DFT-r2SCAN gives a Cl_{i} center in Ti5Si2Sb [I4/mcm, No. 140] a binding energy of one added Cl atom of 0.67 eV, a volume that one added Cl atom takes up of 17.0 Å³ and a change of the cell's net moment with one Cl atom added of 0.00 μB.

DFT-r2SCAN predicts that interstitial Cl in YTa2N4 [Cmcm] (remark: with one N atom pushed out of its site, with the framework broken) has a binding energy of one added Cl atom of -4.83 eV.

r2SCAN+rVV10 gives a Cl_{i} center in GaGe2Sb [I-42d, No. 122] (remark: with the framework broken) a binding energy of one added Cl atom of -0.61 eV.

DFT-r2SCAN predicts that a Cl_{i} center in Y4Si3 [I-43d, No. 220] (remark: with the framework broken) has a binding energy of one added Cl atom of -0.16 eV.

DFT-r2SCAN predicts that a Cl_{i} center in Mn2Fe(CN)6 [P-31m, No. 162] has a binding energy of one added Cl atom of -1.78 eV, a volume that one added Cl atom takes up of 28.1 Å³ and a change of the cell's net moment with one Cl atom added of 1 μB.

DFT-r2SCAN predicts that a Cl_{i} center in ZnIn2GeN4 [I-42m, No. 121] (remark: with the framework broken) has a binding energy of one added Cl atom of -3.42 eV.

DFT-r2SCAN predicts that a Cl_{i} center in Pd5B [P21/c, No. 14] has a binding energy of one added Cl atom of -2.73 eV, a volume that one added Cl atom takes up of 25.3 Å³ and a change of the cell's net moment with one Cl atom added of 0.00 μB.

DFT-r2SCAN predicts that a Cl_{i} center in Zr2V2C3 [C2/m, No. 12] has a binding energy of one added Cl atom of -1.32 eV, a volume that one added Cl atom takes up of 13.5 Å³ and a change of the cell's net moment with one Cl atom added of 0.00 μB.

DFT-r2SCAN predicts that a Cl_{i} center in Co9Ge4B2 [I-42m, No. 121] (remark: with the framework broken) has a binding energy of one added Cl atom of -3.31 eV.

DFT-r2SCAN predicts that a Cl_{i} center in Y3Ni19B10 [C2/m, No. 12] has a binding energy of one added Cl atom of -2.64 eV, a volume that one added Cl atom takes up of 15.3 Å³ and a change of the cell's net moment with one Cl atom added of 0.00 μB.

DFT-r2SCAN predicts that a Cl_{i} center in VMoC [P3m1, No. 156] (remark: with the framework broken) has a binding energy of one added Cl atom of -4.08 eV.

DFT-r2SCAN predicts that interstitial Cl in Gd2Ru2O7 [Fd-3m] (remark: with one O atom pushed out of its site, with the framework broken) has a binding energy of one added Cl atom of -3.84 eV.